Computed values

DLPNO-CCSD(T)/CBS//B3LYP-D4 plus ωB97M-V/SMD solvation gives the aqueous cleavage of the Si-O bond of Si(OH)3-OSi(OH)3 (a cluster model of SiO2) by HF (3 further explicit waters, etchant at 1 mol/L, associative path) (remark: this method missed its lab check) a Gibbs energy of the product complex relative to the separated reactants (25 °C) of -1.9 kJ/mol.